Simulation summary

Within DFT-r2SCAN, La8AgAuAl2 in #139 (remark: doubtful: the cell and its end members may not have kept one structure) is found to have an enthalpy of mixing ΔH_mix from the P4/mmm end members La4AgAl and La4AuAl of -8.592 meV/atom.